SnNi2O4 in Fd-3m, No. 227 by r2SCAN+U+rVV10 → K_0 190 GPa
AlGa4BeIr6 in C2/m, No. 12 by DFT-r2SCAN → K_0 254 GPa
Zr6Hf6Mg2CaLi18N24 in C2/m, No. 12 by DFT-r2SCAN → K_0 144 GPa
BiAsO3 in P-1, No. 2 by DFT-r2SCAN → K_0 34 GPa